r²SCAN+rVV10 predicts that titanium-doped HfO2 in the polar Pca2_1 phase, Ti on 12.5% of cation sites ((001)-oriented film at 0% epitaxial strain, biaxial, one Hf28Ti4O64 special quasirandom structure, uniform switching in which polar layers become spacers and vice versa) has an average anion displacement relative to the cations of 0.559 Å and an average effective charge carried by an anion during switching of -1.96 e.
r²SCAN+rVV10 predicts that Hf0.5Zr0.5O2 in the polar orthorhombic Pca2_1 structure with Al replacing 6.25% and Ti replacing 3.12% of the cations, charge-balanced by vacancies on 1.56% of the O sites (0 GPa, one Zr15Hf14Al2TiO63 quasirandom supercell, spatially uniform +P to −P switching, cross-plane oxygen motion through Pbcm) has an average anion displacement relative to the cations of 0.783 Å and an average effective charge carried by an anion during switching of -2.02 e.
r²SCAN+rVV10 predicts that polar orthorhombic HfO2 (space group 29) with cation-site Sc at 6.25% and compensating O vacancies on 1.56% of the O sublattice (biaxially strained (0%) (001) film, single Hf30Sc2O63 SQS, coherent polarization reversal, O-crossing path through Pbcm (cation planes traversed)) has an average anion displacement relative to the cations of 0.699 Å and an average effective charge carried by an anion during switching of -2.03 e.
r²SCAN+rVV10 predicts that polar orthorhombic (Pca21) Hf0.5Zr0.5O2 with Sn on 6.25% of the cation sites ((001) film at -2% biaxial strain, one quasi-random Hf15Zr15Sn2O64 cell, uniform polarization reversal with the polar and spacer layers swapping roles) has an average anion displacement relative to the cations of 0.599 Å and an average effective charge carried by an anion during switching of -2.02 e.
r²SCAN+rVV10 predicts that polar orthorhombic (Pca21) HfO2 with Mg on 3.12% of the cation sites and Mo on 3.12% of the cation sites (stress-free, one quasi-random Hf30MgMoO64 cell, uniform polarization reversal with the polar and spacer layers swapping roles) has an average anion displacement relative to the cations of 0.561 Å and an average effective charge carried by an anion during switching of -1.96 e.
r²SCAN+rVV10 predicts that polar o-Hf0.5Zr0.5O2 co-doped on the cation sublattice with Ba (6.25%) and Ta (12.5%) (zero stress, single Hf13Zr13Ta4Ba2O64 SQS cell, homogeneous polarization switching with polar and spacer layers interchanged) has an average anion displacement relative to the cations of 0.539 Å and an average effective charge carried by an anion during switching of -1.93 e.
r²SCAN+rVV10 gives polar orthorhombic Hf0.5Zr0.5O2 (space group 29) with cation-site Ca at 6.25% and compensating O vacancies on 3.12% of the O sublattice ((111) film, 0% biaxial strain, Hf15Zr15Ca2O62 SQS cell, homogeneous polarization switching via the tetragonal phase) (remark: the tetragonal structure is distorted) an average anion displacement relative to the cations of 0.483 Å and an average effective charge carried by an anion during switching of -1.97 e.
r²SCAN+rVV10 gives polar orthorhombic ZrO2 (space group 29) with cation-site La at 6.25% and compensating O vacancies on 1.56% of the O sublattice (biaxially strained (+2%) (111) film, single Zr30La2O63 SQS, coherent polarization reversal, O-crossing path through Pbcm (cation planes traversed)) an average anion displacement relative to the cations of 0.772 Å and an average effective charge carried by an anion during switching of -2.02 e.
r²SCAN+rVV10 gives w-Al0.75Sc0.25N:(Si,C) with Si substituting 8.33% of cations and C substituting 8.33% of anions (σ = 0, Al32Sc12Si4C4N44 SQS (one configuration), homogeneous P reversal, wurtzite → h-BN-like → inverted wurtzite) an average anion displacement relative to the cations of 1.070 Å and an average effective charge carried by an anion during switching of -3.09 e.
r²SCAN+rVV10 predicts that polar orthorhombic HfO2 (space group 29) with cation-site Y at 12.5% and compensating O vacancies on 3.12% of the O sublattice (biaxially strained (0%) (111) film, single Hf28Y4O62 SQS, coherent polarization reversal, O-crossing path through Pbcm (cation planes traversed)) has an average anion displacement relative to the cations of 0.762 Å and an average effective charge carried by an anion during switching of -2.02 e.
r²SCAN+rVV10 predicts that polar orthorhombic HfO2 (space group 29) with cation-site Ba at 6.25% and compensating O vacancies on 3.12% of the O sublattice (biaxially strained (0%) (111) film, single Hf30Ba2O62 SQS, coherent polarization reversal, O-crossing path through Pbcm (cation planes traversed)) has an average anion displacement relative to the cations of 0.646 Å and an average effective charge carried by an anion during switching of -2.06 e.